Computed values

* Sc-Mg-Rh-Cu compound Sc₄MgRhCu₂ (R-3m, rhombohedral): r2SCAN shortest Sc–Rh distance 2.66 Å, shortest Sc–Cu distance 2.75 Å, shortest Sc–Mg distance 2.95 Å